silver bismuth sulfide (space group #15) by r²SCAN → ρ 6.98 g/cc, formation energy with respect to competing phases 41 meV atom⁻¹, cohesive energy of the solid 3.04 eV/atom [experiment: AgBiS2 (matildite, P-3m1): density = 6.9 g/cm³]
AgBe2AlO4 (space group #166) by r²SCAN → ρ 5.09 g/cc, formation energy with respect to competing phases 16 meV atom⁻¹, cohesive energy of the solid 5.74 eV/atom
PbY2Mn3Te14 (space group #99) by r2SCAN+rVV10 → ρ 6.20 g/cc, formation energy with respect to competing phases 108 meV atom⁻¹, cohesive energy of the solid 3.42 eV/atom, DOS(EF) 0.39 per eV per atom
DyCuAl (space group #189) by r²SCAN → ρ 7.45 g/cc, formation energy with respect to competing phases -50 meV atom⁻¹, DOS(EF) 0.59 per eV per atom
PdBe2 (space group #194) by r²SCAN → ρ 6.91 g/cc, formation energy with respect to competing phases 34 meV atom⁻¹, cohesive energy of the solid 4.31 eV/atom, DOS(EF) 0.27 per eV per atom
TiV5B8 (space group #115) by r²SCAN → ρ 5.38 g/cc, formation energy with respect to competing phases 16 meV atom⁻¹, cohesive energy of the solid 6.47 eV/atom, DOS(EF) 0.29 per eV per atom
BiIr2Te3 (space group #164) by r2SCAN+rVV10 → ρ 10.84 g/cc, formation energy with respect to competing phases 71 meV atom⁻¹, cohesive energy of the solid 4.41 eV/atom, DOS(EF) 0.14 per eV per atom
titanium nitride fluoride (space group #59) by rev-vdW-DF2 → ρ 3.83 g/cc, formation energy with respect to competing phases 75 meV atom⁻¹
RbPrSe4 (space group I4/mcm) by r2SCAN+rVV10 → ρ 5.11 g/cc, formation energy with respect to competing phases -9 meV atom⁻¹
La2HPO2 (space group #8) by r2SCAN+D4 → ρ 5.45 g/cc, formation energy with respect to competing phases -11 meV atom⁻¹
Mg5Al6O14 (space group C2/m) by r²SCAN → ρ 3.58 g/cc, formation energy with respect to competing phases 45 meV atom⁻¹, cohesive energy of the solid 5.96 eV/atom
W2OsN (space group #194) by r²SCAN → ρ 18.90 g/cc, formation energy with respect to competing phases 16 meV atom⁻¹, cohesive energy of the solid 7.49 eV/atom, DOS(EF) 0.30 per eV per atom